Simulation summary

formula  symmetry  system  theory  remark  result
Bi4YLa3  Cmmm, No. 65  under +4.5% shear between [100] and [001]  HSE06  -  lowest ω_opt(Γ) (< 0 if imaginary) 45.41 cm⁻¹
Ti2NbSb  Ama2  -  PBEsol  -  bulk modulus K 148 GPa
TiHf2S4Se2  Cm, No. 8  -  r2SCAN+D3(BJ)  without LO-TO splitting  highest optical phonon frequency at Γ 329 cm⁻¹
Na3SeO4H  P-43m, No. 215  -  PBEsol  -  bulk modulus K 37 GPa
Pb4SnS4Se  R3m  -  SevenNet-l3i5 (machine-learned potential)  -  volume per atom 27.3 Å³ per atom
Bi2ZrCa  R-3m, No. 166  +1.2% uniaxial strain parallel to [1-100]  HSE06  -  volume per atom 30.0 Å³ per atom
ordered GaP0.2As0.4Sb0.4  Imm2, No. 44  -  SOGGA  doubtful: the gap is so narrow that the bands may be inverted  average electron effective mass 0.03 m0
ordered Sn0.5Ge0.5As  I-42d, No. 122  -  PBEsol  -  lowest ω_opt(Γ) (< 0 if imaginary) 34.18 cm⁻¹
SnMgCuAgTe4  I-4, No. 82  +2% uniaxial strain parallel to [001]  LDA  -  elastic strain energy 1.252 meV per atom; axial stress under uniaxial loading (tensile positive) 0.633 GPa
SnB2TiO6  R-3, No. 148  under biaxial strain of +0.8% in the (11-20) plane  MACE-MPA-0 (machine-learned potential)  -  volume per atom 11.6 Å³ per atom
MgCaLi2Br4Cl2  P1, No. 1  +2% strain along [010], no Poisson relaxation  PBEsol  -  εs 9.1
ordered Cd0.125Zn0.875S0.625Se0.375  P3m1, No. 156  -  PET-OMat-S (machine-learned potential)  -  lowest ω_opt(Γ) (< 0 if imaginary) 26.56 cm⁻¹
Cu2AgAl  P4mm, No. 99  -  r²SCAN  -  ab-plane electron-phonon resistivity at 300 K 5.221 μΩ cm; 300 K lattice-scattering resistivity along c 5.864 μΩ cm; λ 0.296; electron mean free path at 300 K 16.36 nm
Cd4ZnS3Se2  R3m  -  r²SCAN  -  average electron effective mass 0.13 m0
gamma AlTi  -  -1% uniaxial strain parallel to [001]  optB88-vdW  -  electronic density of states near the Fermi level (within about 0.2 eV) 0.917 states/eV per atom; average band velocity magnitude at EF 3.607 10⁵ m/s; elastic strain energy 0.531 meV per atom; axial stress under uniaxial loading (tensile positive) -1.144 GPa
Ta2Pd3Ru3Si4  I4/mmm  -  HSE06  -  electronic density of states near the Fermi level (within about 0.4 eV) 0.489 states/eV per atom; energy of mixing ΔE_mix (reference states: TaRu3Si2 and TaPd3Si2, both in space group P4/mmm) 69.68 meV per atom